When V_O defect in amorphous In-Zn oxide, In/Zn = 5/1 (average over sites) is calculated with HISS (remark: a learned potential made the glass; not checked against measurements; some of its traps are shallow in r2SCAN, and may ionise in a larger cell; leaves out sites that trap nothing; at some sites another trap is over 1 eV lower), the (0/2+) transition level below the conduction band is -0.40 eV and the EC − ε(+2/0), both charge states at one site is -0.07 eV.